Task: estimate the DFT-PBE result for Ba1 Ge2 O6 Pb1 (#123).
Answer: volume per atom 12 A^3/atom